First-principles data

compound & functional & result \\
\hline
Sn in Al28Ga19B1N48 at −2% strain & HSE (32% exact exchange) with Kumagai-Oba charge correction & (+/−) depth 0.396 eV; correlation energy U -0.0542 eV; optical ionisation energy 1.66 eV \\
C in Al45In3N48 at +2% strain & HSE (32% exact exchange) with Kumagai-Oba charge correction & (+/−) depth 1.67 eV; correlation energy U 1.23 eV \\
C impurity in Al₂₂Ga₂₄In₂N₄₈ strained by +2% & HSE (32% exact exchange) with Kumagai-Oba charge correction & (+/−) depth 0.458 eV; correlation energy U 0.852 eV; optical ionisation energy 1.70 eV \\
C impurity in Al₄₃Ga₃In₂N₄₈ strained by +2% & HSE (32% exact exchange) with Kumagai-Oba charge correction & (+/−) depth 1.34 eV; correlation energy U 0.815 eV \\
Se impurity in Al₄₈N₄₈ strained by +1.3% & our DFT code (r²SCAN, Freysoldt) & (+/−) depth -0.0404 eV; optical ionisation energy 0.563 eV \\
Ge impurity in Al₂₀Ga₂₆B₂N₄₈ strained by −1.5% & our DFT code (r²SCAN, Freysoldt) & (+/−) depth -0.613 eV; correlation energy U 1.32 eV \\
impurity atom of germanium in the Al₁₈Ga₃₀N₄₈ lattice & VASP (PBEsol, Makov-Payne) & (+/−) depth -0.801 eV; optical ionisation energy 0.617 eV \\
Se impurity in Al₃₉Ga₉N₄₈ strained by +0.5% & HSE (32% exact exchange) with Kumagai-Oba charge correction & (+/−) depth 0.142 eV; correlation energy U 0.214 eV; optical ionisation energy 1.27 eV \\
Si in Al43Ga5N48 at +1.5% strain & HSE (32% exact exchange) with Kumagai-Oba charge correction & (+/−) depth -0.0190 eV; correlation energy U 0.148 eV; optical ionisation energy 1.53 eV \\
impurity atom of selenium in the Al₄₄Ga₄N₄₈ lattice & VASP (PBEsol, Makov-Payne) & (+/−) depth -0.101 eV; optical ionisation energy 0.812 eV \\
Se in Al27Ga21N48 & VASP (PBEsol, Makov-Payne) & (+/−) depth -0.573 eV; optical ionisation energy 0.0521 eV \\
S impurity in Al₃₆Ga₁₂N₄₈ strained by −2% & our DFT code (r²SCAN, Freysoldt) & (+/−) depth -0.350 eV; correlation energy U 0.801 eV \\
Sn in Al14Ga34N48 at +2% strain & VASP (PBEsol, Makov-Payne) & (+/−) depth -0.763 eV; correlation energy U 1.60 eV \\
Sn in Al38Ga6In4N48 at −1% strain & VASP (PBEsol, Makov-Payne) & (+/−) depth 0.00407 eV; correlation energy U 0.0819 eV \\
S impurity in Al₄₆B₂N₄₈ strained by +1% & VASP (PBEsol, Makov-Payne) & (+/−) depth 0.162 eV; correlation energy U 0.164 eV; optical ionisation energy 1.07 eV \\